Computed values

Ta3B4 (Immm), (100) top surface, current along [010], single crystal with fully diffuse surfaces by r²SCAN + a Boltzmann size-effect model (remark: not checked against measurements; its bulk resistivity comes from a calculation that missed its lab check) → resistivity at 295 K for a film thickness of 5 nm 25.0 μΩ·cm, resistivity at 295 K for a film thickness of 10 nm 17.6 μΩ·cm, resistivity at 295 K for a film thickness of 20 nm 13.7 μΩ·cm
ScPtGa (#62), averaged over orientations, single crystal with fully diffuse surfaces by PBEsol + a Boltzmann size-effect model (remark: not checked against measurements; its bulk resistivity comes from a calculation that missed its lab check) → resistivity at 295 K for a film thickness of 5 nm 47.4 μΩ·cm, resistivity at 295 K for a film thickness of 10 nm 39.2 μΩ·cm, resistivity at 295 K for a film thickness of 20 nm 35.1 μΩ·cm, resistivity at 295 K for a film thickness of 50 nm 32.7 μΩ·cm
Lu2Ni2In (#65), (100) top surface, current in that plane and perpendicular to [001], single crystal with fully diffuse surfaces, with the a axis shorter than b by r²SCAN + a Boltzmann size-effect model (remark: not checked against measurements; its bulk resistivity comes from a calculation that missed its lab check) → resistivity at 295 K for a film thickness of 5 nm 55.5 μΩ·cm, resistivity at 295 K for a film thickness of 10 nm 45.7 μΩ·cm, resistivity at 295 K for a film thickness of 20 nm 40.0 μΩ·cm
C14 YOs2 (P63/mmc), (10-11) top surface, current along [-12-10], single crystal with fully diffuse surfaces by PBEsol + a Boltzmann size-effect model (remark: not checked against measurements; its bulk resistivity comes from a calculation that missed its lab check; the phonons aren't converged; the lattice has imaginary phonons at 295 K in one or more functionals; the mean free path is too short for Boltzmann transport to be reliable) → resistivity at 295 K for a film thickness of 5 nm 99.2 μΩ·cm, resistivity at 295 K for a film thickness of 10 nm 92.5 μΩ·cm, resistivity at 295 K for a film thickness of 20 nm 89.3 μΩ·cm